DFT results

Crystal  Space group  Method  Remark  Energy of mixing from Mn2Ge and Mn2Ga in the I4/mmm structure [meV/atom]
Mn4GaGe  Cmcm  HSE06  doubtful: it includes the strain energy of another functional's geometry  -19.14